First-principles data

Ge$_{3}$Si (No. 166), neutral vacant Si site, 32-atom cell / rev-vdW-DF2 / calculated E$_{LUMO}$ − E$_{HOMO}$ 0.000 eV